compound & system & theory & remark & adsorption energy before reaction (negative if bound) [eV] \\
\hline
(2×1) Si(100) with Cl on every dimer atom, one each & etch step (*Si)SiCl3 + HCl(g) → *SiH + SiCl4(g) (HCl breaking the last Si-Si back bond; once the site has reacted with 2 HCl), periodic surface cell, 1.18 nm² in area & HSE06-D3(BJ)//r²SCAN+rVV10 & not checked against measurements; includes the strain of a crowded layer & -0.17 \\